DFT results

- LiGe2Br5 (#8): r2SCAN+rVV10 volume per atom 29.0 Å³ per atom
- CsBa2I5 (#63): DFT-HSE06 volume per atom 56.1 Å³ per atom